| formula | space group | case | method | remark | result |
|---|---|---|---|---|---|
| indium gallium fluoride (InGa2F9) | P321 | p-type carriers | HSE06 with spin–orbit coupling | The holes are so heavy that they may hop rather than move in bands, which the calculation assumes | Seebeck coefficient S at T = 300 K and doping concentration 1e+18 cm⁻³ 765 uV/K; Seebeck coefficient S at T = 300 K and doping concentration 1e+19 cm⁻³ 567 uV/K; Seebeck coefficient S at T = 300 K and doping concentration 1e+20 cm⁻³ 370 uV/K; Seebeck coefficient S at T = 300 K and doping concentration 1e+21 cm⁻³ 180 uV/K |
| KGdW2O8 | C2/c | at 300 K | r2SCAN | - | upper cut-off frequency enclosing 50% of the integrated spectral thermal conductivity κ(ω) 54 cm^-1; upper cut-off frequency enclosing 90% of the integrated spectral thermal conductivity κ(ω) 385 cm^-1 |
| Ba1 Cu1 O4 | P-1 | - | r2SCAN | - | atomic volume 14.9 Å³ per atom |
| Na2HgO2 | I4/mmm | at 300 K | r2SCAN | - | frequency at which the normalised accumulated lattice thermal conductivity for 100 nm crystallites reaches 50% 69 cm^-1; frequency at which the normalised accumulated lattice thermal conductivity for 100 nm crystallites reaches 90% 220 cm^-1 |
| Bi2 Ge1 Se4 | R-3m | free carriers (electrons) | HSE06 with spin–orbit coupling | - | Seebeck coefficient S at T = 300 K and doping concentration 1e+18 cm⁻³ -273 uV/K; Seebeck coefficient S at T = 300 K and doping concentration 1e+19 cm⁻³ -115 uV/K; Seebeck coefficient S at T = 300 K and doping concentration 1e+20 cm⁻³ -45 uV/K |
| calcium lanthanum aluminum oxide (CaLaAlO4) | I4mm | - | r2SCAN | - | maximum polar-mode LO frequency ωLO 778 cm^-1 |
| As1 Cs1 Eu1 S3 | P21/c | - | r2SCAN+rVV10 | - | centroid of the Cs-projected phonon DOS 61 cm^-1; centroid of the Eu-projected phonon DOS 78 cm^-1; centroid of the As-projected phonon DOS 169 cm^-1; centroid of the S-projected phonon DOS 205 cm^-1 |
| KLaFe(CN)6 (potassium lanthanum hexacyanoferrate(II)) | P-31c | - | HSE06 | - | high-frequency relative permittivity 2.79; index of refraction 1.67; optical birefringence 0.009; reflectance R (hν < Eg) 0.063; electronic polarizability αe 24.4 Å³ per formula unit |
| monoclinic lanthanum cobalt manganite | - | - | r2SCAN+U | - | rms displacement of La along the a axis at 298 K 0.071 Å; r.m.s. amplitude of vibration of lanthanum parallel to the b axis at 298 K 0.074 Å; root-mean-square displacement of lanthanum along the c axis at 298 K 0.070 Å; rms displacement of Co along the a axis at 298 K 0.062 Å; r.m.s. amplitude of vibration of cobalt parallel to the b axis at 298 K 0.063 Å; root-mean-square displacement of cobalt along the c axis at 298 K 0.061 Å |
| Mg2In | P-62m | - | r2SCAN | - | phonon free energy at 50 K 27 meV/atom; phonon free energy at 100 K 22 meV/atom; phonon free energy at 200 K 0.0 meV/atom; phonon free energy at 298 K -34 meV/atom; phonon free energy at 600 K -179 meV/atom; phonon free energy at 1000 K -431 meV/atom |
| barium chromium nitride (Ba3CrN3) | P63/m | free carriers (electrons) | r2SCAN with spin–orbit coupling | The undoped crystal's own electrons and holes change the coefficient by 10 μV/K or more up to 10²⁰ per cm³ at 300 K, up to 10²¹ at 600 K and up to 10²¹ at 900 K, and the second set's often at heavier doping and lower temperature too. Those values hang on the overlap, and on giving electrons and holes the same relaxation time. r2SCAN can close a real gap. HSE06 gives these bands no gap | Seebeck coefficient S at T = 900 K and doping concentration 1e+18 cm⁻³ -29 uV/K; Seebeck coefficient S at T = 900 K and doping concentration 1e+19 cm⁻³ -29 uV/K; Seebeck coefficient S at T = 900 K and doping concentration 1e+20 cm⁻³ -28 uV/K; Seebeck coefficient S at T = 900 K and doping concentration 1e+21 cm⁻³ -13 uV/K |
| palladium iridium fluoride (PdIr2F9) | P321 | at a temperature of 300 K | r2SCAN | - | median free path of the heat carriers 29 nm; median heat-carrier speed 2.4 km/s; thermal-conductivity-weighted median phonon lifetime 11 ps |